DFT results

ordered Mg2Si0.5Ge0.5O4 in No. 216 by AM05 => harmonic mean of the directional hole effective masses 2.150 mₑ, Mg2SiO4–Mg2GeO4 mixing energy (Fd-3m endmembers as reference) 4.175 meV atom⁻¹